First-principles data

Calculations on t-phase ZrO2 (P42/nmc) with 9.38% Ni (cation-site basis) and 4.69% compensating O vacancies (O-site basis) (unstressed, disorder represented by a single Zr29Ni3O61 quasirandom cell) with r2SCAN+rVV10 (remark: this method missed its lab check) yield an energy relative to the polar Pca21 phase of -38.2 meV per formula unit. With DFT-LDA, we obtain for antipolar orthorhombic (Pbca) ZrO2 with Zn on 9.38% of the cation sites and compensating vacancies on 4.69% of the O sites (stress-free, one quasi-random Zr29Zn3O61 cell) (remark: not checked against measurements) an energy relative to the polar Pca21 phase of -18.1 meV per formula unit. Calculations on antipolar o-ZrO2 (Pbca) containing 6.25% Al and 3.12% Ce on a cation basis plus compensating V_O on 1.56% of the O sublattice (unstressed, disorder represented by a single Zr29Al2CeO63 quasirandom cell) with DFT-LDA (remark: not checked against measurements) yield an energy relative to the polar Pca21 phase of -5.5 meV per formula unit. Calculations on antipolar orthorhombic ZrO2 (Pbca) with 12.5% of the cations replaced by La and 6.25% of the anions by F (unstressed, disorder represented by a single Zr28La4O60F4 quasirandom cell) with HSE06 on r2SCAN+rVV10 geometries (remark: not checked against measurements) yield an energy relative to the polar Pca21 phase of 2.4 meV per formula unit. With DFT-LDA, we obtain for O-deficient monoclinic HfO2 (P21/c) with 4.69% of O sites vacant and uncompensated (fully relaxed Hf32O61 supercell) (remark: not checked against measurements) an energy relative to the polar Pca21 phase of -39.1 meV per formula unit. With r2SCAN meta-GGA, we obtain for tetragonal (P42/nmc) ZrO2 with Ga on 6.25% of the cation sites and Nb on 6.25% of the cation sites (stress-free, one quasi-random Zr28Ga2Nb2O64 cell) (remark: the same calculation in r2SCAN+rVV10 missed its lab check) an energy relative to the polar Pca21 phase of 0.1 meV per formula unit. Calculations on monoclinic HfO2 of space group P21/c doped with La (12.5% of cation sites) and Ge (6.25% of cation sites), compensated by vacancies on 3.12% of O sites (unstressed, disorder represented by a single Hf26La4Ge2O62 quasirandom cell) with HSE06 on r2SCAN+rVV10 geometries (remark: not checked against measurements; the polar phase is strongly distorted; the monoclinic phase is strongly distorted) yield an energy relative to the polar Pca21 phase of -8.2 meV per formula unit. Calculations on tetragonal (P42/nmc) HfO2 with Ba on 6.25% of the cation sites and compensating vacancies on 3.12% of the O sites (stress-free, one quasi-random Hf30Ba2O62 cell) with HSE06 on r2SCAN+rVV10 geometries (remark: the same calculation in r2SCAN+rVV10 missed its lab check; the tetragonal cell is distorted, and is tetragonal only on average) yield an energy relative to the polar Pca21 phase of -6.7 meV per formula unit. Calculations on the nonpolar Pbcn phase of HfO2 with 3.12% of the cations replaced by La, 3.12% by Sc and 1.56% of the O atoms removed for charge neutrality (unstressed, disorder represented by a single Hf30LaScO63 quasirandom cell) with r2SCAN+rVV10 (remark: not checked against measurements) yield an energy relative to the polar Pca21 phase of 74.4 meV per formula unit. With DFT-LDA, we obtain for antipolar orthorhombic (Pbca) HfO2 with La on 6.25% of the cation sites, Y on 6.25% of the cation sites and compensating vacancies on 3.12% of the O sites (stress-free, one quasi-random Hf28La2Y2O62 cell) (remark: not checked against measurements) an energy relative to the polar Pca21 phase of -2.2 meV per formula unit. Calculations on non-polar orthorhombic (Pbcn) HfO2 with Ce on 12.5% of the cation sites, with the dopants filling adjacent cation planes in turn, normal to the polar phase's a axis (fully relaxed Hf28Ce4O64 supercell) with DFT (PBEsol) (remark: not checked against measurements) yield an energy relative to the polar Pca21 phase of 69.4 meV per formula unit. With HSE06 on r2SCAN+rVV10 geometries, we obtain for tetragonal (P42/nmc) Hf0.5Zr0.5O2 with Y on 6.25% of the cation sites and F on 3.12% of the anion sites (stress-free, one quasi-random Hf15Zr15Y2O62F2 cell) (remark: the same calculation in r2SCAN+rVV10 missed its lab check) an energy relative to the polar Pca21 phase of 49.6 meV per formula unit. With HSE06 on r2SCAN+rVV10 geometries, we obtain for monoclinic Hf0.5Zr0.5O2 of space group P21/c doped with Y (12.5% of cation sites) and Ti (6.25% of cation sites), compensated by vacancies on 3.12% of O sites (unstressed, disorder represented by a single Hf13Zr13Y4Ti2O62 quasirandom cell) (remark: not checked against measurements) an energy relative to the polar Pca21 phase of -42.4 meV per formula unit. Calculations on antipolar orthorhombic HfO2 (Pbca) with 3.12% of the cations replaced by La and 1.56% of the anions by F (unstressed, disorder represented by a single Hf31LaO63F quasirandom cell) with r2SCAN meta-GGA (remark: not checked against measurements) yield an energy relative to the polar Pca21 phase of -15.1 meV per formula unit. Calculations on t-ZrO2 (space group P42/nmc) with 6.25% Ge on cation sites and 3.12% uncompensated V_O per O site (unstressed, disorder represented by a single Zr30Ge2O62 quasirandom cell) with DFT-LDA (remark: the same calculation in r2SCAN+rVV10 missed its lab check) yield an energy relative to the polar Pca21 phase of -29.7 meV per formula unit. Calculations on antipolar orthorhombic (Pbca) HfO2 co-doped with 12.5 cat.% Sc and 12.5 cat.% Nb (unstressed, disorder represented by a single Hf24Sc4Nb4O64 quasirandom cell) with r2SCAN+rVV10 (remark: not checked against measurements) yield an energy relative to the polar Pca21 phase of -17.6 meV per formula unit. Calculations on orthorhombic Pbcn Hf0.75Zr0.25O2 (unstressed, disorder represented by a single Hf24Zr8O64 quasirandom cell) with DFT-LDA (remark: not checked against measurements) yield an energy relative to the polar Pca21 phase of 133.8 meV per formula unit. Calculations on monoclinic (P21/c) HfO2 with Y on 12.5% of the cation sites and compensating vacancies on 3.12% of the O sites (stress-free, one quasi-random Hf28Y4O62 cell) with r2SCAN meta-GGA (remark: not checked against measurements) yield an energy relative to the polar Pca21 phase of -35.2 meV per formula unit. With DFT (PBEsol), we obtain for antipolar o-ZrO2 (Pbca) containing 3.12% Ga and 3.12% Sc on a cation basis plus compensating V_O on 1.56% of the O sublattice (unstressed, disorder represented by a single Zr30GaScO63 quasirandom cell) (remark: not checked against measurements) an energy relative to the polar Pca21 phase of -5.5 meV per formula unit. Calculations on the nonpolar Pbcn phase of HfO2 with 12.5% of the cations replaced by Y, 6.25% by Ge and 3.12% of the O atoms removed for charge neutrality (unstressed, disorder represented by a single Hf26Y4Ge2O62 quasirandom cell) with HSE06 on r2SCAN+rVV10 geometries (remark: not checked against measurements) yield an energy relative to the polar Pca21 phase of 60.3 meV per formula unit. With r2SCAN meta-GGA, we obtain for antipolar o-ZrO2 (Pbca) containing 6.25% La and 3.12% Ce on a cation basis plus compensating V_O on 1.56% of the O sublattice (unstressed, disorder represented by a single Zr29La2CeO63 quasirandom cell) (remark: not checked against measurements) an energy relative to the polar Pca21 phase of -1.9 meV per formula unit. With DFT-LDA, we obtain for monoclinic (P21/c) ZrO2 with Sb on 12.5% of the cation sites and compensating vacancies on 3.12% of the O sites (stress-free, one quasi-random Zr28Sb4O62 cell) (remark: not checked against measurements) an energy relative to the polar Pca21 phase of -16.6 meV per formula unit. With DFT (PBEsol), we obtain for tetragonal (P42/nmc) ZrO2 with Co on 9.38% of the cation sites and compensating vacancies on 4.69% of the O sites (stress-free, one quasi-random Zr29Co3O61 cell) (remark: the same calculation in r2SCAN+rVV10 missed its lab check) an energy relative to the polar Pca21 phase of -35.9 meV per formula unit. With DFT-LDA, we obtain for tetragonal (P42/nmc) ZrO2 with Al on 3.12% of the cation sites and Ta on 3.12% of the cation sites (stress-free, one quasi-random Zr30AlTaO64 cell) (remark: the same calculation in r2SCAN+rVV10 missed its lab check) an energy relative to the polar Pca21 phase of 0.1 meV per formula unit.